Simulation summary

* cubic Cu2MnSn (Fm-3m, no. 225), tetrahedral magnetic structure: r²SCAN net spin moment 0.00 μB per atom; vs experiment: Cu2MnSn (Fm-3m): saturation moment per atom 1.02 μB
* orthorhombic B2Co3Zn2 (Cmmm, no. 65), lattice fixed to that of Co3Al2B2: GGA-PBEsol net spin moment 0.15 μB per atom
* orthorhombic CoMoO6Te (P21212, no. 18): rVV10 (remark: not the ground state) net spin moment 0.33 μB per atom
* Fe2Ni9Sn (P4/mmm): GGA-PBEsol net spin moment 0.83 μB per atom
* monoclinic FeMn2Ni8Pt (Cm, no. 8), biaxially strained by +0.8% in the (100) plane: GGA-PBEsol net spin moment 1.21 μB per atom
* BaMnSb2O8 (C2/m): GGA-PBEsol net spin moment 0.25 μB per atom
* orthorhombic FeMnSn (Pnma, no. 62), biaxially strained by -3.6% in the (001) plane: GGA-PBEsol net spin moment 1.56 μB per atom
* tetragonal Co2CuRu2 (I4mm, no. 107): MGGAC net spin moment 0.79 μB per atom
* tetragonal CCrHfN (I-4m2, no. 119): AM05 net spin moment 0.59 μB per atom
* Fe4O5 (Cmcm): HSE (remark: not the ground state; doubtful: the result may owe much to the strain of another method's geometry) net spin moment 1.56 μB per atom
* UPt2In (I4/mmm), +3% biaxial strain in the (001) plane: r²SCAN net spin moment 0.00 μB per atom
* tetragonal CoTa4W5 (P4/mmm, no. 123), lattice fixed to that of Ta4NbW5: GGA-PBEsol net spin moment 0.17 μB per atom